orthorhombic Sn3Co6TiZr2 in Immm; r2SCAN; volumetric mass density 8.745 g/cm³; average nearest-neighbour interatomic distance 2.644 Å; a 4.379 Å; lattice parameter b 6.203 Å; cell length c 13.14 Å; average nearest-neighbor distance around Zr (CN = 8) 2.711 Å
trigonal GaIn3N2As2 in P3m1; r2SCAN; volumetric mass density 6.097 g/cm³; average nearest-neighbour interatomic distance 2.268 Å; a 3.830 Å; cell length c 12.69 Å; mean N-site bond distance (CN = 4) 2.251 Å
tetragonal Tl4HgCd3Cl4 in I-42m; r2SCAN; volumetric mass density 6.974 g/cm³; average nearest-neighbour interatomic distance 3.030 Å; a 6.166 Å; cell length c 18.75 Å; average nearest-neighbor distance around Hg (CN = 4) 3.083 Å; average nearest-neighbor distance around Cd (CN = 4) 3.083 Å
tetragonal Sc2AgAsSe2 in I-4m2; r2SCAN; volumetric mass density 4.292 g/cm³; average nearest-neighbour interatomic distance 2.600 Å; a 4.319 Å; cell length c 17.87 Å; mean Sc-site bond distance (CN = 4) 2.607 Å
cubic Al2Sc6BO in Fm-3m; r2SCAN; volumetric mass density 3.194 g/cm³; average nearest-neighbour interatomic distance 2.426 Å; a 9.000 Å; mean B-site bond distance (CN = 6) 2.267 Å
cubic MnRu2Nb in Fm-3m; r2SCAN; volumetric mass density 9.844 g/cm³; average nearest-neighbour interatomic distance 2.676 Å; average nearest-neighbor distance around Mn (CN = 8) 2.676 Å
orthorhombic ruthenium aluminide (RuAl) in Cmme; r2SCAN; volumetric mass density 7.738 g/cm³; average nearest-neighbour interatomic distance 2.576 Å; a 5.137 Å; lattice parameter b 8.159 Å; cell length c 5.245 Å; mean Ru-site bond distance (CN = 12) 2.712 Å; vs experiment: RuAl (CsCl type (B2), Pm-3m): density = 7.87 g/cm³ (theoretical density)
trigonal C4Nb7Mo in P3m1; r2SCAN; volumetric mass density 7.911 g/cm³; average nearest-neighbour interatomic distance 2.174 Å; a 6.245 Å; cell length c 4.937 Å; average nearest-neighbor distance around Mo (CN = 3) 2.144 Å; average nearest-neighbor distance around Nb (CN = 3) 2.191 Å
hexagonal hafnium diselenide (HfSe2) in P63mc; r2SCAN+rVV10; volumetric mass density 7.285 g/cm³; average nearest-neighbour interatomic distance 2.669 Å; a 3.753 Å; cell length c 12.58 Å; mean Hf-site bond distance (CN = 6) 2.669 Å; vs experiment: HfSe2 (P-3m1): density = 7.46 g/cm³
tetragonal WTaHf2C4 in I4/mmm; r2SCAN; volumetric mass density 13.92 g/cm³; average nearest-neighbour interatomic distance 2.241 Å; a 4.516 Å; cell length c 9.003 Å; mean W-site bond distance (CN = 6) 2.265 Å
metacinnabar (mercury sulfide), uniaxially strained by +1% along [001]; r2SCAN; volumetric mass density 7.408 g/cm³; average nearest-neighbour interatomic distance 2.568 Å; shortest Hg–neighbor distance in the first coordination shell 2.568 Å; distance from mercury to the furthest atom in its first coordination sphere 2.568 Å; mean ε_trans -0.441 %; vs experiment: unstrained HgS (zincblende, F-43m): density = 7.7 g/cm³ (300 K)
tetragonal Pt2HfCa in P4/mmm; r2SCAN; volumetric mass density 12.65 g/cm³; average nearest-neighbour interatomic distance 2.880 Å; a 3.333 Å; cell length c 7.191 Å; mean Pt-site bond distance (CN = 5) 2.823 Å
Rb2K2SrCa3Sb4 in Fmm2; r2SCAN; volumetric mass density 3.151 g/cm³; average nearest-neighbour interatomic distance 3.319 Å; a 10.88 Å; lattice parameter b 10.89 Å; cell length c 16.79 Å; average nearest-neighbor distance around Ca (CN = 4) 3.179 Å
monoclinic ordered GeSe0.75S0.25 in Pm; r2SCAN+rVV10; volumetric mass density 5.045 g/cm³; average nearest-neighbour interatomic distance 2.505 Å; a 4.521 Å; lattice parameter b 3.754 Å; cell length c 10.85 Å; β (conventional cell) 90.33 degrees
rhombohedral Zn4HgS4Te in R3m; r2SCAN; volumetric mass density 5.297 g/cm³; average nearest-neighbour interatomic distance 2.383 Å; a 3.979 Å; cell length c 49.24 Å; mean Hg-site bond distance (CN = 4) 2.533 Å
rock salt strontium oxide, uniaxially strained by -0.5% along [110]; r2SCAN; volumetric mass density 4.995 g/cm³; average nearest-neighbour interatomic distance 2.580 Å; shortest Sr–neighbor distance in the first coordination shell 2.580 Å; distance from strontium to the furthest atom in its first coordination sphere 2.587 Å; mean ε_trans 0.119 %; vs experiment: unstrained SrO (Fm-3m): density = 4.9 g/cm³
monoclinic Tl2Li3Br5 in C2/m; r2SCAN; volumetric mass density 4.949 g/cm³; average nearest-neighbour interatomic distance 2.704 Å; a 14.63 Å; lattice parameter b 4.218 Å; β (conventional cell) 117.4 degrees; average nearest-neighbor distance around Li (CN = 5) 2.751 Å
hexagonal BeCsAs in P-6m2; r2SCAN; volumetric mass density 4.548 g/cm³; average nearest-neighbour interatomic distance 2.754 Å; a 3.916 Å; cell length c 5.963 Å; minimum Be–neighbor distance d_min 2.261 Å
In3GaAl2P4As2 in Cm; r2SCAN; volumetric mass density 4.325 g/cm³; average nearest-neighbour interatomic distance 2.431 Å; a 21.02 Å; lattice parameter b 4.068 Å; cell length c 7.054 Å; β (conventional cell) 109.2 degrees
tetragonal RuIr5Mn2V4 in I4/mmm; PBEsol; volumetric mass density 14.09 g/cm³; average nearest-neighbour interatomic distance 2.581 Å; a 4.368 Å; cell length c 17.00 Å; average nearest-neighbor distance around Ru (CN = 14) 2.781 Å; average nearest-neighbor distance around Ir (CN = 14) 2.774 Å
tetragonal ZnCuMg6 in I4/mmm; r2SCAN; volumetric mass density 2.947 g/cm³; average nearest-neighbour interatomic distance 2.859 Å; a 4.505 Å; cell length c 15.26 Å; mean Cu-site bond distance (CN = 8) 2.761 Å
cubic Cu7Si in Fm-3m, uniaxially strained by +0.5% along [110]; r2SCAN; volumetric mass density 8.514 g/cm³; average nearest-neighbour interatomic distance 2.533 Å; shortest Si–neighbor distance in the first coordination shell 2.533 Å; distance from silicon to the furthest atom in its first coordination sphere 2.547 Å; mean ε_trans -0.163 %
ZnLaSn in I4/mmm; r2SCAN; volumetric mass density 6.758 g/cm³; average nearest-neighbour interatomic distance 3.063 Å; a 4.499 Å; cell length c 15.68 Å; mean Zn-site bond distance (CN = 12) 3.166 Å
Ga3AlSbAs3 in Pmm2; r2SCAN; volumetric mass density 4.977 g/cm³; average nearest-neighbour interatomic distance 2.491 Å; a 4.095 Å; lattice parameter b 4.096 Å; cell length c 11.59 Å; mean Sb-site bond distance (CN = 4) 2.609 Å